Calculations on W substituting for Nb in NbGaF6 in P312 (1 in 6) with HLE16 yield a net spin magnetization integrated over the cell of 0.993 μ_B and a highest spin moment of any atom of 1.008 μ_B.
Calculations on substitutional S on the Br site (next to 1 Mn) in rubidium manganese bromide Rb2MnBr4 in I4/mmm (substituted fraction x = 1/16) with SOGGA11 yield a net spin magnetization integrated over the cell of 1 μ_B and a highest spin moment of any atom of 4.418 μ_B.
With BLYP, we obtain for substitutional P on the Ru site in barium lanthanum ruthenium oxide Ba2LaRuO6 in P-1 (substituted fraction x = 1/4) (remark: not the ground state) a net spin magnetization integrated over the cell of 9 μ_B and a highest spin moment of any atom of 1.863 μ_B.
Calculations on a neutral N vacancy in Cs2LiCoC6N6 in Fm-3m (32-atom cell) with TASK yield a net spin magnetization integrated over the cell of 1.002 μ_B and a highest spin moment of any atom of 0.533 μ_B.
With BLYP, we obtain for substitutional Ge on the Au site (site 1 of 2) in potassium gold chloride KAuCl4 in P2_1/c (substituted fraction x = 1/4) a net spin magnetization integrated over the cell of 1 μ_B and a highest spin moment of any atom of 0.390 μ_B.
Calculations on a neutral missing Cd atom (next to 1 O) in Cd2OS in P3m1 (36-atom supercell) with OFR2 (remark: doubtful) yield a net spin magnetization integrated over the cell of 0.499 μ_B and a highest spin moment of any atom of 0.090 μ_B.
With AM05, we obtain for substitutional Sb on the Se site (site 2 of 3) in Cd5HgSSe5 in R3 (substituted fraction x = 1/20) a net spin magnetization integrated over the cell of 1 μ_B and a highest spin moment of any atom of 0.212 μ_B.
Calculations on a neutral missing Cd atom (site 3 of 5) in magnesium cadmium sulfide MgCd5S6 in P3m1 (48-atom supercell) with GGA-PBEsol (remark: doubtful: the moment doesn't fit the electron count, so bands are partly filled on this k-mesh) yield a net spin magnetization integrated over the cell of 1.471 μ_B and a highest spin moment of any atom of 0.246 μ_B.
With r2SCAN+D3(BJ), we obtain for Zr substituting for Ta in Li2TaBiO6 in R3 (1 in 7) a net spin magnetization integrated over the cell of 1 μ_B and a highest spin moment of any atom of 0.063 μ_B.
With SCAN, we obtain for substitutional Ge on the Re site in ReSTe in F-43m (substituted fraction x = 1/16) (remark: doubtful: the moment doesn't fit the electron count, so bands are partly filled on this k-mesh) a net spin magnetization integrated over the cell of 1.75 μ_B and a highest spin moment of any atom of 0.530 μ_B.
With LDA, we obtain for Cl substituting for S in Cu2GaAlS4 in I-42m (1 in 16) (remark: doubtful) a net spin magnetization integrated over the cell of 0.091 μ_B and a highest spin moment of any atom of 0.043 μ_B.
Calculations on a neutral missing Nb atom in aluminum hafnium niobium oxide AlHfNbO6 in P4_2nm (36-atom supercell) with LDA yield a net spin magnetization integrated over the cell of 5 μ_B and a highest spin moment of any atom of 1.041 μ_B.
With GGA-PBEsol, we obtain for substitutional N on the O site (site 2 of 2) in LuGe2TaO8 in I-4 (substituted fraction x = 1/16) a net spin magnetization integrated over the cell of 1 μ_B and a highest spin moment of any atom of 0.560 μ_B.
Calculations on substitutional Li on the Cu site (site 2 of 5) in intermetallic NiAg2Cu5 in R3m (doped with 5% lithium) with GGA-PBEsol (remark: doubtful) yield a net spin magnetization integrated over the cell of 0.355 μ_B.
Calculations on substitutional K on the Lu site in scheelite-type LuVO4 in I4_1/a (substituted fraction x = 1/8) with GGA-PBEsol (remark: doubtful: the moment doesn't fit the electron count, so bands are partly filled on this k-mesh) yield a net spin magnetization integrated over the cell of 1.739 μ_B and a highest spin moment of any atom of 0.107 μ_B.
With r2SCAN+D3(BJ)-ATM, we obtain for substitutional B on the Zn site (4-fold site) in ordered inverse spinel Zn2TiO4 (substituted fraction x = 1/8) a net spin magnetization integrated over the cell of 1 μ_B and a highest spin moment of any atom of 0.246 μ_B.
With r²SCAN, we obtain for substitutional S on the Sb site in strontium manganese antimonide SrMn2Sb2 in P-3m1 (substituted fraction x = 1/12) (remark: doubtful) a net spin magnetization integrated over the cell of 0.306 μ_B and a highest spin moment of any atom of 4.352 μ_B.
Calculations on substitutional Rh on the Sr site (10-fold site) in palmierite-type Sr3V2O8 (substituted fraction x = 1/6) with r²SCAN yield a net spin magnetization integrated over the cell of 3 μ_B.
Calculations on a neutral missing Mo atom (site 2 of 2) in TiMo2Se2Te4 in P3m1 (36-atom supercell) with LDA (remark: doubtful) yield a net spin magnetization integrated over the cell of 0.208 μ_B and a highest spin moment of any atom of 0.072 μ_B.
Calculations on substitutional Ti on the Sc site (8-fold site) in intermetallic Sc3Zn2In in P4/mmm (substituted fraction x = 1/12) with GGA-PBEsol (remark: doubtful) yield a net spin magnetization integrated over the cell of 0.076 μ_B.
Calculations on a neutral Ge vacancy in PbGeP2O8 in C2/c (48-atom cell) with r²SCAN yield a net spin magnetization integrated over the cell of 2.061 μ_B and a highest spin moment of any atom of 0.618 μ_B.
Calculations on substitutional B on the C site in HgCoC4N4S4 in I-4 (doped with 25% boron) with TASK yield a net spin magnetization integrated over the cell of 4.001 μ_B and a highest spin moment of any atom of 2.905 μ_B.
Calculations on a neutral H vacancy (next to 6 H and 3 Lu) in LuH3 in P-3c1 (24-atom cell) with OFR2 (remark: doubtful) yield a net spin magnetization integrated over the cell of 0.125 μ_B and a highest spin moment of any atom of 0.020 μ_B.
Calculations on a neutral native F interstitial in rubidium calcium zinc fluoride Rb2CaZnF6 in Fm-3m (40-atom supercell) with MS1 yield a net spin magnetization integrated over the cell of 1 μ_B and a highest spin moment of any atom of 0.489 μ_B.
Calculations on substitutional Mg on the Li site in lithium lutetium nickel germanide LiLuNiGe in F-43m (substituted fraction x = 1/8) with SOGGA (remark: doubtful) yield a net spin magnetization integrated over the cell of 0.340 μ_B and a highest spin moment of any atom of 0.027 μ_B.
With r2SCAN+rVV10, we obtain for substitutional Pb on the Al site (site 1 of 2) in strontium aluminum oxide SrAl4O7 in C2/c (substituted fraction x = 1/16) a net spin magnetization integrated over the cell of 1 μ_B and a highest spin moment of any atom of 0.257 μ_B.
Calculations on substitutional P on the Se site (site 2 of 3) in Ba6SSe5 in C2/m (substituted fraction x = 1/15) with r²SCAN yield a net spin magnetization integrated over the cell of 1 μ_B and a highest spin moment of any atom of 0.713 μ_B.
With AM05, we obtain for Te substituting for Br in Sr2H2BrI in P4mm (1 in 4) a net spin magnetization integrated over the cell of 0.926 μ_B and a highest spin moment of any atom of 0.428 μ_B.
Calculations on substitutional Sc on the Ti site (site 2 of 2) in strontium titanium oxide Sr2Ti3O8 in C2/m (substituted fraction x = 1/6) with r2SCAN-L yield a net spin magnetization integrated over the cell of 1 μ_B and a highest spin moment of any atom of 0.171 μ_B.
With HSE, we obtain for Cd substituting for Ni in InNiO3 in R3c (1 in 8) (remark: doubtful) a net spin magnetization integrated over the cell of 6 μ_B.
Calculations on a neutral Na vacancy (site 2 of 2) in Na3BrI2 in Immm (30-atom cell) with GGA-PBEsol (remark: doubtful) yield a net spin magnetization integrated over the cell of 0.484 μ_B and a highest spin moment of any atom of 0.062 μ_B.
Calculations on a neutral H vacancy in SrH2S2 in P-3m1 (45-atom cell) with r2SCAN+rVV10 yield a net spin magnetization integrated over the cell of 1 μ_B.